Simulation summary

Bi4Se2S (space group R-3m), P = 4.5 GPa by BEEF-vdW => density of states within about 0.2 eV of the Fermi energy 0.116 states/eV per atom
perovskite potassium zinc fluoride (space group Pm-3m), (001) in-plane biaxial strain of +1.5% by PET-OMAD-S (machine-learned potential) => strain energy per atom 2.612 meV/atom, average in-plane stress (tensile positive) 2.023 GPa
ordered GaP0.4As0.6 (space group C2) by r2SCAN meta-GGA => formation energy -0.48 eV per atom
Nb5VMo2 (space group C2), -4.5% axial strain in the [100] direction by DFT (PBEsol) => wavenumber of the lowest-lying optical phonon at the Brillouin zone centre (negative if imaginary) 152.9 cm⁻¹
CdHg2Zn2S5 (space group I-4m2), on the lattice of CdHg2Zn2Se5 by HSE06 hybrid DFT => wavenumber of the lowest-lying optical phonon at the Brillouin zone centre (negative if imaginary) 24.11 cm⁻¹
Ti2AlC (space group R3m) by DFT (PBEsol) => average volume per atom 13.6 Å³ per atom
ErFe2Si2 (space group I4/mmm), +2% biaxial strain in the (001) plane by HSE06 hybrid DFT => DOS spin polarization near EF -4.44 %, largest atomic spin magnetic moment 2.990 Bohr magnetons
InSb2 (space group P-3m1) by OFR2 => average volume per atom 28.1 Å³ per atom
CaO3 (space group Aea2) by vdW-DF3-opt2 => hole conductivity effective mass (directional harmonic mean) 1.963 m_e
Ti2Cr2C3 (space group C2/m) by HSE06 hybrid DFT => formation energy -0.31 eV per atom
MgLi2SnTe4 (space group I-4), P = 2 GPa by HSE06 hybrid DFT => lattice parameter a 6.314 Å, c 12.32 Å, mass density 4.511 g/cc, mean nearest-neighbor separation 2.684 Å, shortest center-to-vertex distance in the Li coordination polyhedron 2.656 Å, longest Li–neighbour distance in the first coordination sphere 2.712 Å
InGaAlAs3 (space group P63mc) by DFT (PBEsol) => bulk modulus B 64 GPa
CsRbGeBr4 (space group I4mm), (110) in-plane biaxial strain of -1% by HSE06 hybrid DFT => calculated band gap 1.66 eV
NaLiSrSiO4 (space group I-4) by GW (G₀W₀@PBE) => calculated lowest direct bandgap 7.448 eV
Ca4SeS2Te (space group Pmmm) by DFT (PBEsol) => static εr 15.0
Sn3PtS4Se2Te2 (space group P1) by PET-OMat-S+D3(BJ) (machine-learned potential) => wavenumber of the lowest-lying optical phonon at the Brillouin zone centre (negative if imaginary) 55.73 cm⁻¹
ZnSeF (space group C2), (001) in-plane biaxial strain of +0.8% by r2SCAN meta-GGA => strain energy per atom 0.488 meV/atom, average in-plane stress (tensile positive) 0.461 GPa
Ti3VNiZn (space group Imm2) by r2SCAN meta-GGA (remark: doubtful: the cell and its end members may not have kept one structure) => mixing enthalpy with respect to P4/mmm Ti4NiZn and P4/mmm V4NiZn 52.07 meV/atom
Ta2W2Nb (space group I4mm) by HSE06 hybrid DFT (remark: without LO-TO splitting) => maximum zone-center phonon frequency (no LO-TO splitting) 226 cm⁻¹
TaWTi2C4 (space group P3m1) by BLYP (remark: doubtful: it includes the strain energy of another functional's geometry) => formation energy -0.30 eV per atom
LaYCu2Ga6 (space group Amm2) by MACE-MPA-0 (machine-learned potential) => formation energy -0.53 eV per atom
Cs2Na3LiF6 (space group C2) by PBEsol+D3(BJ) (remark: doubtful: it includes the strain energy of another functional's geometry) => formation energy -2.78 eV per atom
Ti4NO (space group P2/m) by HSE06 hybrid DFT => calculated band gap 0.00 eV
HfSeH2 (space group R3m), on the lattice of HfSH2 by HSE12s => calculated band gap 1.02 eV
Cd2Hg2ZnS5 (space group R3m) by Stillinger-Weber (force field) => average volume per atom 23.8 Å³ per atom
CuIn3As2S2 (space group P-4m2) by SevenNet-l3i5 (machine-learned potential) => bulk modulus B 58 GPa
CaPbCdO2ICl (space group Cm) by r2SCAN meta-GGA (remark: without LO-TO splitting) => maximum zone-center phonon frequency (no LO-TO splitting) 496 cm⁻¹
V2Ru3Ir3 (space group P-6m2) by r2SCAN+SOC => density of states within about 0.2 eV of the Fermi energy 1.119 states/eV per atom
ordered TaW0.5Mo0.5N2 (space group Pmm2) by WC (remark: doubtful: it includes the strain energy of another functional's geometry) => formation energy -0.84 eV per atom
ZrAuHg4 (space group P6/mmm) by HSE06 hybrid DFT => density of states within about 0.2 eV of the Fermi energy 0.406 states/eV per atom
Ag2NiSi (space group P63/mmc) by DFT-LDA => formation energy -0.04 eV per atom
Zr2TiTe6 (space group P-3m1) by r2SCAN+rVV10+SOC => average volume per atom 29.6 Å³ per atom